cubic intermetallic NdPdBi (F-43m, cubic) | DD-r2SCANH (remark: 4f levels left out) | calculated band gap: 0.38 eV
tetragonal nickel indium arsenide (Ni₇InAs₂) (I4/mmm, tetragonal), (103) facet, spin-paired calculation | r2SCAN+rVV10 | work function: 4.48 eV
trirutile ZnSb₂O₆ | r2SCAN with independent particles and HSE06's gap, at long wavelengths | long-wave birefringence by independent particles: 0.080 | long-wave refractive index by independent particles: 1.97
tetragonal intermetallic ScHfSn (P4/nmm, tetragonal) | PBEsol | formation energy: -0.54 eV/atom